First-principles data

strained Si(001)-2x1:H (−1.5% in-plane, negative for compression), reaction PH3(g) + H* → PH2* + H2(g) (exchange with a surface group; the two bonds swap partners) at a surface Si atom, 2.29 nm² supercell by r²SCAN+rVV10 -> zero-point vibrational energy (ZPVE) correction to the barrier height, measured from the adsorbed state -0.09 eV, zero-point energy correction to the transition-state energy relative to the separated reactants -0.05 eV, zero-point vibrational energy (ZPVE) correction to the adsorption energy of the reactant before it reacts 0.05 eV, change in the reaction energy on including ZPE, for separated reactants going to separated products -0.10 eV
Ge(100)-(2×1), with one H on each dimer atom, etch step (*Ge)2(*GeH)GeH + H2O(g) + H2O(g) → (*Ge)2GeH(OH) + *GeH2 + H2O(g) (H2O breaking the Ge-Ge dimer bond, with a second H2O as the proton's relay), 1.28 nm² cell by r²SCAN+rVV10 -> ZPE correction to Ea (adsorbed state → TS) 0.02 eV, ZPE correction to the transition-state energy relative to the separated reactants 0.15 eV, ΔE_ZPE (coadsorption of both molecules, before reaction) 0.13 eV, ZPVE term in ΔEr (sep. reactants → sep. products) -0.02 eV
SiO2(101) surface in the α-cristobalite phase with a silanol number of 4.9 OH/nm² (single silanols), etch step (*O)3HfF + HF(g) → (*O)2HfF2···*OH (HF adding across the Hf-O back bond; Hf in place of the reacting Si atom), cell area 1.63 nm² by r²SCAN+rVV10 -> ZPE correction to Ea (adsorbed state → TS) -0.01 eV, ZPE correction to the transition-state energy relative to the separated reactants 0.03 eV, zero-point vibrational energy (ZPVE) correction to the pre-reaction adsorption energy 0.05 eV, zero-point energy correction to the reaction energy relative to the separated reactants 0.11 eV
otherwise H-covered Si(001) with a (2×1) reconstruction, reaction Ge2H6(g) → GeH3* + GeH3* (dissociative adsorption) at the two atoms of one dimer (bare Ge and bare Ge), 2.36 nm² supercell by r²SCAN+rVV10 -> zero-point vibrational energy (ZPVE) correction to the barrier height, measured from the adsorbed state 0.02 eV, zero-point energy correction to the transition-state energy relative to the separated reactants 0.03 eV, zero-point vibrational energy (ZPVE) correction to the adsorption energy of the reactant before it reacts 0.01 eV, ZPE correction to the reaction energy, separated reactants → product 0.03 eV
OH-covered wurtzite ZnO(0001) with 5.6 bridging OH groups per nm², reaction O-H* + GaMe3 → O-GaMe2* + CH4 (first ligand exchange), 1.08 nm² supercell by r²SCAN+rVV10 (remark: a more strongly bound state lies off this path; the polar slab has an unscreened field) -> zero-point vibrational energy (ZPVE) correction to the barrier height, measured from the adsorbed state -0.09 eV, zero-point vibrational energy (ZPVE) correction to the adsorption energy of the reactant before it reacts 0.04 eV
β-phase Si3N4(10-10) with surface group densities of 4.5 nm⁻² (NH2) and 4.5 nm⁻² (NH), reaction N-H* + Hf(NMe2)4 → N-Hf(NMe2)3* + HNMe2 (first ligand exchange), 1.32 nm² supercell by r²SCAN+rVV10 -> zero-point vibrational energy (ZPVE) correction to the barrier height, measured from the adsorbed state -0.09 eV, zero-point energy correction to the transition-state energy relative to the separated reactants -0.10 eV, zero-point vibrational energy (ZPVE) correction to the adsorption energy of the reactant before it reacts -0.01 eV, change in the reaction energy on including ZPE, for separated reactants going to separated products -0.01 eV